With LAK on r2SCAN geometries, we obtain for a Zn atom (bonded to 3 O; to 4 O without the defect; 2.58 Å from the defect) at an O vacancy with one H 3.5 Å away (charge -1; as H on metal; the missing O was bonded to 1 In and 3 Zn; the metals nearest to the vacant site are In at 1.6 Å, Zn at 1.9 Å, Zn at 2.6 Å, Zn at 2.6 Å and Zn at 3.0 Å) in amorphous indium-zinc oxide (1:5 In:Zn) (remark: such values missed their lab check; a learned potential made the glass; metals trap two of the electrons, and in HSE06 such forms are almost never as stable as charge +1; includes a lasting rearrangement of the glass) a quadrupole coupling C_Q of ⁶⁷Zn of 54.9 MHz.
With LAK on r2SCAN geometries, we obtain for a Zn atom (bonded to 4 O; 3.37 Å from the defect) at interstitial H (charge -1; as a hydroxyl; nearest metals Zn at 2.5 Å, Zn at 2.6 Å, In at 2.8 Å, Ga at 3.0 Å and In at 3.2 Å) in amorphous oxide with a metal composition of In:Ga:Zn = 2:1:3 (remark: such values missed their lab check; a learned potential made the glass; it may ionize in a larger cell; metals trap two of the electrons, and in HSE06 such forms are almost never as stable as charge +1; includes a lasting rearrangement of the glass) a quadrupole coupling C_Q of ⁶⁷Zn of -23.6 MHz.
With LAK on r2SCAN geometries, we obtain for a Zn atom (bonded to 5 O; 3.92 Å from the defect) at an O vacancy holding one H (charge +1; as H on metal; the missing O was bonded to 1 Ga and 2 Zn; nearest metals Ga at 1.8 Å, Zn at 2.1 Å, Zn at 2.8 Å, Zn at 3.2 Å and Zn at 3.3 Å) in amorphous oxide with a metal composition of In:Ga:Zn = 1:1:4 (remark: such values missed their lab check; a learned potential made the glass) a quadrupole coupling C_Q of ⁶⁷Zn of -28.6 MHz.
Calculations on a Zn atom (bonded to 4 O at 1.89 to 2.14 Å) in amorphous oxide with a metal composition of In:Ga:Zn = 2:3:1 (no defects, quench #4) with LAK on r2SCAN geometries (remark: such values missed their lab check; a learned potential made the glass) yield a quadrupole coupling C_Q of ⁶⁷Zn of 36.0 MHz.
Calculations on a Zn atom (bonded to 5 O at 1.89 to 2.34 Å) in amorphous oxide with a metal composition of In:Ga:Zn = 1:4:1 (no defects, quench #5) with LAK on r2SCAN geometries (remark: such values missed their lab check; a learned potential made the glass) yield a quadrupole coupling C_Q of ⁶⁷Zn of -27.2 MHz.
With LAK on r2SCAN geometries, we obtain for a Zn atom (bonded to 4 O; 3.93 Å from the defect) at an O vacancy holding one H (charge -1; as H on metal; the missing O was bonded to 2 Ga and 1 Zn; nearest metals Zn at 1.7 Å, Ga at 1.7 Å, Ga at 2.1 Å, Zn at 3.4 Å and Ga at 3.5 Å) in amorphous gallium-zinc oxide (1:1 Ga:Zn) (remark: such values missed their lab check; a learned potential made the glass; metals trap two of the electrons) a quadrupole coupling C_Q of ⁶⁷Zn of -12.3 MHz.
Calculations on a Zn atom (bonded to 4 O; 3.66 Å from the defect) at an O vacancy holding two H (charge +2; as one H on metal and a hydroxyl; the missing O was bonded to 4 Zn; nearest metals Zn at 1.9 Å, Zn at 2.0 Å, Zn at 2.4 Å, Zn at 2.7 Å and Zn at 3.5 Å) in amorphous gallium-zinc oxide (1:5 Ga:Zn) with LAK on r2SCAN geometries (remark: such values missed their lab check; a learned potential made the glass; the sign means little, as η is near 1) yield a quadrupole coupling C_Q of ⁶⁷Zn of 26.5 MHz.
Calculations on a Zn atom (bonded to 4 O; 3.78 Å from the defect) at an O vacancy (charge 0; the missing O was bonded to 3 Ga; nearest metals Ga at 1.5 Å, Ga at 1.9 Å, Ga at 2.2 Å, Ga at 3.1 Å and Zn at 3.4 Å) in amorphous Ga-Zn oxide (Ga:Zn = 2:1) with r²SCAN (remark: such values missed their lab check; a learned potential made the glass; includes a lasting rearrangement of the glass) yield a quadrupole coupling C_Q of ⁶⁷Zn of 28.7 MHz and a field-gradient asymmetry η of 0.74.
Calculations on a Zn atom (bonded to 5 O; to 4 O without the defect; 3.19 Å from the defect) at an O vacancy (charge +2; the missing O was bonded to 2 In and 2 Zn; nearest metals Zn at 1.7 Å, In at 2.2 Å, In at 2.3 Å, Zn at 2.9 Å and Zn at 3.2 Å) in amorphous indium-zinc oxide (1:2 In:Zn) with r²SCAN (remark: such values missed their lab check; a learned potential made the glass; the sign means little, as η is near 1) yield a quadrupole coupling C_Q of ⁶⁷Zn of -14.0 MHz and a field-gradient asymmetry η of 0.90.
With r²SCAN, we obtain for a Zn atom (bonded to 4 O; 2.67 Å from the defect) at interstitial H (charge +1; as a hydroxyl; nearest metals Ga at 2.4 Å, In at 2.5 Å, In at 2.5 Å, Zn at 2.7 Å and Ga at 2.9 Å) in amorphous oxide with a metal composition of In:Ga:Zn = 1:3:2 (remark: such values missed their lab check; a learned potential made the glass) a quadrupole coupling C_Q of ⁶⁷Zn of 19.9 MHz and a field-gradient asymmetry η of 0.86.
Calculations on a Zn atom (bonded to 4 O; 3.26 Å from the defect) at interstitial H (charge -1; as H on metal; nearest metals Ga at 1.7 Å, Zn at 1.7 Å, Ga at 2.6 Å, Zn at 2.9 Å and Zn at 3.3 Å) in amorphous gallium-zinc oxide (1:2 Ga:Zn) with LAK on r2SCAN geometries (remark: such values missed their lab check; a learned potential made the glass; usually not the lowest form at this charge; the sign means little, as η is near 1) yield a quadrupole coupling C_Q of ⁶⁷Zn of -11.7 MHz.
With HSE06 on r2SCAN geometries, we obtain for a Zn atom (neighbours O at 1.94, 2.01 and 2.04 Å; H at 1.68 Å; nearest metal In at 2.94 Å; 1.68 Å from the defect) at an O vacancy holding one H (charge -1; as H on metal; the missing O was bonded to 3 In and 1 Zn; nearest metals In at 1.7 Å, Zn at 1.7 Å, In at 2.1 Å, In at 2.5 Å and Ga at 3.6 Å) in amorphous form of InGaZnO4 (remark: such values missed their lab check; a learned potential made the glass; it may ionize in a larger cell; metals trap two of the electrons, and in HSE06 such forms are almost never as stable as charge +1) a quadrupole coupling C_Q of ⁶⁷Zn of 13.8 MHz and a field-gradient asymmetry η of 0.48.
Calculations on a Zn atom (bonded to 4 O; 2.58 Å from the defect) at interstitial H (charge -1; as a hydroxyl; nearest metals In at 2.6 Å, Zn at 2.6 Å, In at 2.6 Å, In at 2.9 Å and Zn at 2.9 Å) in amorphous indium-zinc oxide (1:1 In:Zn) with r²SCAN (remark: such values missed their lab check; a learned potential made the glass; metals trap two of the electrons, and in HSE06 such forms are almost never as stable as charge +1; includes a lasting rearrangement of the glass) yield a quadrupole coupling C_Q of ⁶⁷Zn of -23.2 MHz and a field-gradient asymmetry η of 0.46.
Calculations on a Zn atom (neighbours O at 2.00, 2.03, 2.10 and 2.13 Å; H at 1.91 Å; nearest metal In at 2.97 Å; 1.91 Å from the defect) at interstitial H (charge -1; as H on metal; nearest metals Zn at 1.9 Å, In at 2.0 Å, Zn at 2.1 Å, Zn at 2.8 Å and In at 3.3 Å) in amorphous In-Zn oxide (In:Zn = 2:1) with LAK on r2SCAN geometries (remark: such values missed their lab check; a learned potential made the glass; usually not the lowest form at this charge; the sign means little, as η is near 1) yield a quadrupole coupling C_Q of ⁶⁷Zn of 19.2 MHz and a field-gradient asymmetry η of 0.97.
With LAK on r2SCAN geometries, we obtain for a Zn atom (bonded to 4 O; 3.23 Å from the defect) at interstitial H (charge +1; as a hydroxyl; nearest metals Zn at 2.3 Å, Zn at 2.4 Å, In at 2.7 Å, Zn at 2.9 Å and Zn at 3.2 Å) in amorphous indium-zinc oxide (1:3 In:Zn) (remark: such values missed their lab check; a learned potential made the glass; includes a lasting rearrangement of the glass) a quadrupole coupling C_Q of ⁶⁷Zn of -15.4 MHz.
Calculations on a Zn atom (bonded to 4 O; 3.60 Å from the defect) at an O vacancy holding one H (charge -1; as H on metal; the missing O was bonded to 4 Zn; nearest metals Zn at 1.6 Å, Zn at 1.8 Å, Zn at 1.8 Å, Zn at 2.3 Å and Zn at 3.1 Å) in amorphous In-Ga-Zn oxide (In:Ga:Zn = 1:3:6) with LAK on r2SCAN geometries (remark: such values missed their lab check; a learned potential made the glass; metals trap two of the electrons, and in HSE06 such forms are almost never as stable as charge +1; the sign means little, as η is near 1) yield a quadrupole coupling C_Q of ⁶⁷Zn of -27.4 MHz.
Calculations on a Zn atom (neighbours O at 1.88, 1.90, 1.94 and 2.20 Å; nearest metal Ga at 2.83 Å; 3.06 Å from the defect) at interstitial H (charge +1; as a hydroxyl; nearest metals Ga at 2.4 Å, Ga at 2.8 Å, Ga at 2.8 Å, Zn at 2.8 Å and Ga at 2.9 Å) in amorphous In-Ga-Zn oxide (In:Ga:Zn = 1:2:1) with HSE06 on r2SCAN geometries (remark: such values missed their lab check; a learned potential made the glass; includes a lasting rearrangement of the glass) yield a quadrupole coupling C_Q of ⁶⁷Zn of 38.2 MHz and a field-gradient asymmetry η of 0.67.
Calculations on a Zn atom (bonded to 4 O; to 5 O without the defect; 2.91 Å from the defect) at an O vacancy holding two H (charge 0; as two H on metals; the missing O was bonded to 2 In and 1 Ga; nearest metals In at 1.8 Å, In at 2.1 Å, Ga at 2.9 Å, In at 3.2 Å and In at 3.5 Å) in amorphous oxide with a metal composition of In:Ga:Zn = 10:1:1 with LAK on r2SCAN geometries (remark: such values missed their lab check; a learned potential made the glass) yield a quadrupole coupling C_Q of ⁶⁷Zn of 37.8 MHz.
Calculations on a Zn atom (bonded to 4 O; 3.77 Å from the defect) at an O vacancy holding one H (charge +1; as H on metal; the missing O was bonded to 2 In and 2 Zn; nearest metals Zn at 1.7 Å, In at 2.0 Å, In at 2.6 Å, Zn at 2.8 Å and Zn at 3.0 Å) in amorphous In-Ga-Zn oxide (In:Ga:Zn = 5:1:6) with HSE06 on r2SCAN geometries (remark: such values missed their lab check; a learned potential made the glass; the sign means little, as η is near 1) yield a quadrupole coupling C_Q of ⁶⁷Zn of -12.4 MHz.
Calculations on a Zn atom (bonded to 4 O; to 5 O without the defect; 3.02 Å from the defect) at interstitial H (charge -1; as a hydroxyl; nearest metals Zn at 2.4 Å, Zn at 2.4 Å, Ga at 2.8 Å, In at 2.9 Å and Ga at 3.0 Å) in amorphous oxide with a metal composition of In:Ga:Zn = 2:1:1 with LAK on r2SCAN geometries (remark: such values missed their lab check; a learned potential made the glass; it may ionize in a larger cell; metals trap two of the electrons, and in HSE06 such forms are almost never as stable as charge +1) yield a quadrupole coupling C_Q of ⁶⁷Zn of -19.5 MHz.
With HSE06 on r2SCAN geometries, we obtain for a Zn atom (bonded to 5 O; 2.54 Å from the defect) at interstitial H (charge +1; as a hydroxyl; nearest metals Ga at 2.4 Å, Zn at 2.5 Å, Ga at 2.8 Å, Zn at 2.9 Å and Ga at 3.1 Å) in amorphous oxide with a metal composition of In:Ga:Zn = 3:2:1 (remark: such values missed their lab check; a learned potential made the glass) a quadrupole coupling C_Q of ⁶⁷Zn of -12.0 MHz.
With r²SCAN, we obtain for a Zn atom (bonded to 4 O; 2.35 Å from the defect) at an O vacancy (charge 0; the missing O was bonded to 2 In and 2 Zn; nearest metals In at 1.6 Å, In at 1.8 Å, Zn at 2.3 Å, Zn at 2.5 Å and Zn at 3.2 Å) in amorphous oxide with a metal composition of In:Ga:Zn = 3:1:1 (remark: such values missed their lab check; a learned potential made the glass; includes a lasting rearrangement of the glass; the sign means little, as η is near 1) a quadrupole coupling C_Q of ⁶⁷Zn of 23.5 MHz and a field-gradient asymmetry η of 0.95.